Calculated properties

amorphous Si3N4 with 4.3 NH2 and 4.3 NH per nm², reaction RuCpEt(CO)2 → RuC9H10O2* (in which the surface's Si-N bond parts; RuCpEt(CO)2 = dicarbonyl(cyclopentadienyl)(ethyl)ruthenium), 1.16 nm² cell, gas at 10 Pa | transition-state theory on rev-vdW-DF2//r2SCAN+rVV10 (remark: this method missed its lab check on sticking probabilities; its edge-sharing tetrahedra may be unusually reactive; one patch of a glass that a learned potential made; the product can fall back, so it assumes a further step that takes 1 s; the slab has a lower form) | lg(r_net / s⁻¹) per site, competing pathways excluded, T = 150 °C -8.2 | lg(r_net / s⁻¹) per site, competing pathways excluded, T = 250 °C -9.3 | lg(r_net / s⁻¹) per site, competing pathways excluded, T = 350 °C -10.3 | lg(r_net / s⁻¹) per site, competing pathways excluded, T = 450 °C -11.0
amorphous HfO2 surface bearing 6.7 OH groups per nm², reaction Ru(cymene)(chd) → Ru(cymene)* + chd (Ru(cymene)(chd) = (1,3-cyclohexadiene)(p-cymene)ruthenium), in-plane cell area 1.19 nm², pressure of the gas 10 Pa | transition-state theory on HSE06-D3(BJ)//r2SCAN+rVV10 (remark: r2SCAN+rVV10 missed its lab check on sticking probabilities; a lower path may exist; crowded by its periodic images; one patch of a glass that a learned potential made; with estimated vibrations) | lg(r_net / s⁻¹) per site, competing pathways excluded, T = 150 °C -27.7 | lg(r_net / s⁻¹) per site, competing pathways excluded, T = 250 °C -20.1 | lg(r_net / s⁻¹) per site, competing pathways excluded, T = 350 °C -16.1 | lg(r_net / s⁻¹) per site, competing pathways excluded, T = 450 °C -14.2
clean molybdenum (110) surface, reaction Ru(EtCp)2 → Ru(EtCp)* + EtCp* (Ru(EtCp)2 = bis(ethylcyclopentadienyl)ruthenium) at a full inhibitor layer of acetylacetone (enol) (bound by Hacac → C5H7O2* + ½ H2; 3.3 per nm²), in-plane cell area 1.54 nm², pressure of the gas 10 Pa | transition-state theory on optB88-vdW//r2SCAN+rVV10 (remark: not checked against measurements; a surface atom is drawn up, over an unknown barrier; from a constrained structure, not a true saddle; its electronic state is in doubt; the final products' energy is unknown; with estimated vibrations) | lg(r_net / s⁻¹) per site, competing pathways excluded, T = 150 °C -65.2 | lg(r_net / s⁻¹) per site, competing pathways excluded, T = 250 °C -53.1 | lg(r_net / s⁻¹) per site, competing pathways excluded, T = 350 °C -44.7
clean copper (111) surface, reaction [C5H7O2]* + AlMe2(OiPr) → Me* + [C5H7O2]AlMe(OiPr)* (AlMe2(OiPr) = isopropoxodimethylaluminium) at a full inhibitor layer of acetylacetone (enol) (bound by Hacac → C5H7O2* + ½ H2; 2.7 per nm²), in-plane cell area 1.48 nm², pressure of the gas 10 Pa | transition-state theory on rev-vdW-DF2//r2SCAN+rVV10 (remark: not checked against measurements; a product has no bond to the surface, and might desorb; from a constrained structure, not a true saddle; with estimated vibrations) | lg(r_net / s⁻¹) per site, competing pathways excluded, T = 150 °C 4.4 | lg(r_net / s⁻¹) per site, competing pathways excluded, T = 250 °C 4.3 | lg(r_net / s⁻¹) per site, competing pathways excluded, T = 350 °C 3.3